First-principles data

compound & symmetry & method & bulk modulus [GPa] & measured \\
\hline
tetragonal Ta₄MnFe₃ & #123 & DFT-r2SCAN & 223 & - \\
RbLi6BiO6 & R-3m & DFT-r2SCAN & 89 & - \\
tetragonal MgZr₂Co₃ & #123 & DFT-r2SCAN & 104 & - \\
monoclinic Mo₂Cr₃B₄ & #14 & DFT-r2SCAN & 293 & - \\
antiperovskite Sr3PbO & Pm-3m & r²SCAN+rVV10 & 49 & - \\
Ti3Zn3C & Fd-3m & DFT-r2SCAN & 141 & - \\
tetragonal tungsten bronze Ba₃Nb₅O₁₅ & - & DFT-r2SCAN & 171 & - \\
monoclinic Mg₃In₄Sn₄ & #12 & DFT-r2SCAN & 45 & - \\
CoVO4 & Cmcm & r²SCAN+U & 122 & - \\
monoclinic InSbS & #12 & r²SCAN+rVV10 & 20 & - \\
rhombohedral Hf₃Al₄C₆ & #166 & DFT-r2SCAN & 205 & - \\
monoclinic ErCu(TeO₃)₂Br & #14 & DFT-r2SCAN & 54 & - \\
orthorhombic Ti₂V₃Al₃ & #47 & DFT-r2SCAN & 119 & - \\
cubic GaCr₂Te₄ & #227 & r²SCAN+rVV10 & 55 & - \\
Ca2AgZnF8 & P-1 & DFT-r2SCAN & 68 & - \\
PdAgZn2 & P4/mmm & DFT-r2SCAN & 127 & - \\
monoclinic HfZrNiSi₂ & #12 & DFT-r2SCAN & 169 & - \\
Ca4PtGe3 & Pmm2 & DFT-r2SCAN & 52 & - \\
tetragonal FePt₂ & #139 & DFT-r2SCAN & 234 & - \\
tetragonal Sr₃CoO₅ & #140 & r²SCAN+U & 88 & - \\
orthorhombic Sr₂HfS₄ & #55 & r²SCAN+rVV10 & 60 & - \\
3R-TaSe₂ & - & r²SCAN+rVV10 & 47 & TaSe2 (phase not stated): bulk modulus = 44 GPa \\
tetragonal Ba₂LaCu₂TaO₈ & #123 & DFT-r2SCAN & 140 & - \\
monoclinic LaAs₂P₃ & #11 & DFT-r2SCAN & 47 & - \\
orthorhombic BaPdAl₄ & #51 & DFT-r2SCAN & 56 & - \\
tetragonal CoPt₉Cu₂ & #123 & DFT-r2SCAN & 245 & - \\
orthorhombic RbBi₃S₅ & #62 & r²SCAN+rVV10 & 36 & - \\
Mg2PdO4 & Cmmm & DFT-r2SCAN & 123 & - \\
monoclinic Mn₂Zr₃S₈ & #12 & DFT-r2SCAN & 59 & - \\
cubic Nb₆FeAl & #200 & DFT-r2SCAN & 170 & - \\
tetragonal BaPrMn₂O₅ & #123 & r²SCAN+U & 131 & - \\
monoclinic SrMn₃O₆ & #9 & r²SCAN+U & 104 & - \\